DFT results

With r2SCAN+rVV10, we obtain for rhombohedral Sb3As2 (R-3m, No. 166) an absorption of a small sphere in water (400 to 700 nm) of 2.8 μm²/μm³ and an absorption of a small sphere in water (700 to 1350 nm) of 0.72 μm²/μm³.

With r²SCAN, we obtain for hexagonal Zr3PtCu2Al3 (P-62m, No. 189) an elastic constant (C11) of 232 GPa, an elastic constant (C12) of 81.8 GPa, an elastic constant (C13) of 107 GPa, an elastic constant (C33) of 223 GPa and an elastic constant (C44) of 106 GPa.

Calculations on tetragonal Zr2Rh5ZnB2 (P4/mbm, No. 127) with r²SCAN yield a mean Bader charge (Zr) of 1.77 e, a mean Bader charge (Rh) of -0.69 e, a mean Bader charge (Zn) of 0.27 e and a mean Bader charge (B) of -0.18 e.

Calculations on monoclinic Rb2Ca2US6 (C2/m, No. 12) with r2SCAN+rVV10 yield an electrons per atom (filled shells, Rb 4p) of 6.0, a band centre from the valence band top (filled shells, Rb 4p) of -9.95 eV, an electrons per atom (filled shells, U 6d) of 2.9, an electrons per atom (filled shells, U 5f) of 2.7, a band centre from the valence band top (filled shells, U 5f) of -0.90 eV and an electrons per atom (filled shells, S 3p) of 4.8.

Calculations on Sr3Zn2Ga4 (C2/m) with r²SCAN yield an elastic constant (C44) of 33.5 GPa, an elastic constant (C55) of 16.2 GPa, an elastic constant (C66) of 32.6 GPa, an elastic constant (C15) of -17.1 GPa, an elastic constant (C25) of 8.8 GPa and an elastic constant (C35) of -10.6 GPa.

Calculations on monoclinic silicon diselenide (P21/c, No. 14) with HSE yield a calculated least direct gap of 3.25 eV and a calculated band gap with spin-orbit coupling of 3.24 eV. Experiment gives SiSe2 (phase not stated) a band gap of 2.4 eV.

With r2SCAN+rVV10, we obtain for rhombohedral Y8ZnGe3Te4 (R-3m, No. 166) a mean Bader charge (Y) of 1.70 e, a mean Bader charge (Zn) of -1.56 e, a mean Bader charge (Ge) of -2.11 e and a mean Bader charge (Te) of -1.42 e.

Calculations on Tl2URu3O12 (P1) with r²SCAN yield a nearest neighbours (Ru–O) of 1.85 Å, a nearest neighbours (U–O) of 2.03 Å and a nearest neighbours (Tl–O) of 2.48 Å.

Calculations on triclinic Ag5Au4Ga (P-1, No. 2) with r²SCAN yield a states at the Fermi level of 0.26 per eV per atom.

Calculations on cubic Fe3Ni (Pm-3n, No. 223) with r²SCAN yield a unscreened plasma energy of free electrons of 5.91 eV, a plasmonic quality −ε1/ε2 at 633 nm of 0.30, a sunlight absorbed by an opaque piece of 35 %, a daylight through a 10 nm film of 18 % and a mean interband ε2 from 800 to 2500 nm of 26.

Calculations on tetragonal Ti2Ni2GaSb (I-42d, No. 122) with r²SCAN yield a hole mass (in the ab plane) of 1.5 m_e and a hole mass (along c) of 1.5 m_e.

Calculations on hexagonal YMnCo3B (P6/mmm, No. 191) with r²SCAN yield an elastic constant (C11) of 176 GPa, an elastic constant (C12) of 142 GPa, an elastic constant (C13) of 74.2 GPa, an elastic constant (C33) of 265 GPa and an elastic constant (C44) of 79.6 GPa.